rhombohedral Cd4HgS5 (R3m) was studied in PET-OMat-S (machine-learned potential) (remark: without LO-TO splitting), where its highest Γ-point phonon frequency equals 280 cm-1.

Within r²SCAN, rhombohedral PdCo3Si4 (R3) (remark: without LO-TO splitting) is found to have a highest Γ-point phonon frequency of 413 cm-1.

Within r²SCAN+D3(BJ)-ATM, trigonal Ti3TeO5 (P31m) (remark: without LO-TO splitting) is found to have a highest Γ-point phonon frequency of 641 cm-1.

cubic RhPt (Pm-3m) was studied in HSE (remark: without LO-TO splitting), where its highest Γ-point phonon frequency equals 174 cm-1.

tetragonal Y6Co4NiPd (I4/mmm) (+2.4% axial strain in the [100] direction) was studied in r²SCAN (remark: without LO-TO splitting), where its highest Γ-point phonon frequency equals 191 cm-1.

Within r²SCAN, orthorhombic Ba4SbCl5 (Immm) (same cell size and shape as Ba4AsCl5) (remark: without LO-TO splitting) is found to have a highest Γ-point phonon frequency of 189 cm-1.

Within GGA-PBEsol, rhombohedral Ti3Mg2 (R-3m) (remark: without LO-TO splitting) is found to have a highest Γ-point phonon frequency of 316 cm-1.

rhombohedral LiAgTa2S6 (R3) was studied in r²SCAN (remark: without LO-TO splitting), where its highest Γ-point phonon frequency equals 462 cm-1.